Formula & Symmetry & observed & Theory & Result \\
\hline
Rb$_3$Np$_2$O$_5$F$_2$ & I4/mmm & - & r2SCAN & mean electron mass 5.30 m_e \\
Rb$_2$BO$_2$(OH) & Pnma & - & r2SCAN shifted to the HSE06 gap & onset of direct absorption at 1 per μm 5.74 eV; calculated onset above band gap 0.83 eV; onset of direct absorption at 10 per μm 7.66 eV; direct absorption at 589 nm 0.00 per μm; efficiency of an ideal solar cell 0.5 μm thick by direct absorption 0.0 % \\
Y$_2$MgCu$_2$ & Immm & - & r2SCAN & mean Bader basin volume (Y) 18.4 Å³; mean Bader basin volume (Mg) 10.8 Å³; mean Bader basin volume (Cu) 29.7 Å³ \\
Sc$_2$ZrGa$_9$ & P4/mmm & - & r2SCAN & energy of formation -0.51 eV/atom \\
GeS (germanium(II) sulfide) & P4$_2$/mnm & GeS (amorphous): density = 3.31 g/cm³ (red-brown form, specific gravity) & r2SCAN & density 4.17 g/cm³ \\
CrVMo2O6 & R3 & - & r2SCAN+U & electron mass (in the ab plane) 15 m_e \\
NaBaScCl$_6$ & P$\bar{3}$1c & - & r2SCAN+rVV10 shifted to the HSE06 gap & refractive index at 589 nm (across c) 1.72; refractive index at 589 nm (along c) 1.71 \\
Mn$_2$Rh$_3$Ir$_2$ & C2/m & - & r2SCAN + SOC & magnetic anisotropy constant 3.05 MJ/m³; magnetic anisotropy energy 0.92 meV per magnetic atom \\
MgFeRhPd & F$\bar{4}$3m & - & r2SCAN & energy of formation -0.38 eV/atom \\
Li2Sn(OH)6·2H2O & P21/c & - & r2SCAN & nearest neighbours (O–H) 0.96 Å; nearest neighbours (Li–O) 1.92 Å; nearest neighbours (Sn–O) 2.06 Å \\
C$_8$H$_4$N$_2$S$_2$ & P2$_1$/c & - & r2SCAN+rVV10 & electron density of states mass 14 m_e; effective density of conduction states at 300 K 1.2e+21 per cm³; distance to the next conduction band 0.00 eV; hole mass 2.9 m_e; hole density of states mass 4.3 m_e; effective density of valence states at 300 K 2.2e+20 per cm³ \\
TiTa$_2$Nb$_6$ & C2/m & - & r2SCAN & bulk modulus 173 GPa \\
VNiRuIr & Pmmm & - & r2SCAN & mean Bader basin volume (V) 8.7 Å³; mean Bader basin volume (Ni) 10.7 Å³; mean Bader basin volume (Ru) 14.6 Å³; mean Bader basin volume (Ir) 17.0 Å³ \\
C$_{22}$H$_{22}$N$_6$O$_4$ & P$\bar{1}$ & - & r2SCAN+rVV10 & nearest neighbours (H–O) 1.04 Å; nearest neighbours (C–H) 1.08 Å; nearest neighbours (C–O) 1.22 Å; nearest neighbours (C–N) 1.33 Å; nearest neighbours (C–C) 1.37 Å \\
LaIrGaN & P4/nmm & - & r2SCAN & elastic constant (C11) 175 GPa; elastic constant (C12) 98.6 GPa; elastic constant (C13) 129 GPa; elastic constant (C33) 243 GPa; elastic constant (C44) 44.9 GPa; elastic constant (C66) 62.7 GPa \\
VW$_3$Mo$_8$ & Immm & - & r2SCAN & mean Bader basin volume (V) 10.6 Å³; mean Bader basin volume (W) 16.8 Å³; mean Bader basin volume (Mo) 15.6 Å³ \\